## the gas-phase abstraction AlH(CH3)2 + CF3 → AlH(CH2)(CH3) + CHF3
ωB97X-D3(BJ) results
ΔS<sub>rxn</sub> at 298 K and 1 bar: -8.1 J/(mol K)
zero-point vibrational energy contribution to the heat of reaction: 2.6 kJ mol⁻¹